Cu1 Ga1 Te2, film with its surfaces parallel to the (110) planes, thickness of about 8 Å, with substitution of the outermost Te by S by HSE06 -> E_vac − E_VBM 5.6 eV
KCuSe [P63/mmc], (11-20) surface, 4.1 Å film by PBEsol -> E_vac − E_VBM 3.6 eV
I4 In2 Sr1 [C2/m, #12], (100)-oriented surface, thickness t = 12.2 Å by r²SCAN+D4 -> E_vac − E_VBM 5.8 eV
Cd1 Pb2 Se4 Sn1 [R3m, #160], (11-20)-oriented surface, thickness t = 10.5 Å by vdW-DF-cx -> E_vac − E_VBM 4.8 eV